{"compound": "amorphous InGaZnO_x (In/Ga/Zn molar ratio 1/4/1)", "system": "O atom (bonded to 1 In and 2 Ga; 2.96 Å from the defect) at an O vacancy holding two H (charge +2; as one H on metal and a hydroxyl; the missing O was bonded to 3 Ga; nearest metals Ga at 1.5 Å, Zn at 2.9 Å, Ga at 3.0 Å, Ga at 3.0 Å and Ga at 3.0 Å)", "method": "HSE06 on r2SCAN geometries", "remark": "such values missed their lab check; a learned potential made the glass; includes a lasting rearrangement of the glass", "C_Q(¹⁷O) [MHz]": 3.59}
{"compound": "clean Co(0001)", "system": "band of the antisymmetric Mo-Cl stretch of Cl bonded to Co and Mo (one mode per cell) at the reacting site after the step MoOCl4 → MoOCl3* + Cl*, 0.8 nm² supercell", "method": "rev-vdW-DF2", "remark": "not checked against measurements; the product may have lower forms", "absolute IR intensity A per cell (E-field perpendicular to the surface) [km/mol]": 0.0}
{"compound": "monoclinic HfO2", "system": "(Ba(Hf)–V(O)) defect complex, charge -2, on the O site with 3 Hf at 2.04 to 2.14 Å, atom: Hf with 6 O at 2.10 to 2.32 Å, 2.0 Å from the defect", "method": "PBEsol ΔSCF on r2SCAN geometries", "remark": "such values missed their lab check, which had only other elements; the frozen core may make Hf's shifts 10 to 20% too large", "Hf 4f BE shift vs. pristine crystal [eV]": -0.95}
{"compound": "tetragonal GeO2", "system": "Au(Ge), most stable configuration of each charge state", "method": "HSE06", "remark": "not checked against measurements", "(+1/0) level relative to the valence band maximum [eV]": 1.94, "pressure coefficient of the (+1/0) transition level relative to the valence band maximum [meV/GPa]": 27, "pressure coefficient of the (+1/0) transition level relative to the conduction band, as depth below the CBM [meV/GPa]": 26}